With hybrid DFT (HSE06), we obtain for a neutral In vacancy (site 2 of 4) in In8P5As2Sb (space group Amm2) (32-atom cell, from the pure elements) (remark: doubtful: it includes the strain energy of another functional's geometry) a formation energy of 3.11 eV.
With BEEF-vdW, we obtain for an orthorhombic Ge2Sc(100) slab (space group Cmcm) (5.8 Å film) (remark: doubtful: it includes the strain energy of another functional's geometry) a surface energy of 1.41 J/m².
Calculations on V substituting for Y in CaY2O4 (space group Cmcm) (1 in 8) with r2SCAN+D3(BJ) (remark: doubtful) yield a calculated widest gap near the Fermi level of 1.674 eV.
Calculations on Ga on the As site (GaAs) in hexagonal As3Sb3Sc10 (space group P-62m) (1 in 6) with DFT (PBEsol) yield a density of states within about 0.4 eV of the Fermi level of 0.802 states/eV per atom.